r2SCAN run on zircon-type ZrSiO4, Cu incorporated on the Si sublattice (Cu_Si) finished: shortest Cu–O bond length, q = -1 = 1.80 Å, copper displacement from the lattice site in the -1 charge state = 0.01 Å, shortest Cu–O bond length, q = -2 = 1.84 Å, copper displacement from the lattice site in the -2 charge state = 0.04 Å, shortest Cu–O bond length, q = -3 = 1.87 Å, copper displacement from the lattice site in the -3 charge state = 0.06 Å